Calculated properties

compound & symmetry & system & method & remark & top optical phonon [cm-1] \\
\hline
Cs2RbAsF6 & Fm-3m, No. 225 & uniaxially strained by +1.6% along [110], zero transverse strain & PET-MAD-S 1.6 (machine-learned potential) & without LO-TO splitting & 454 \\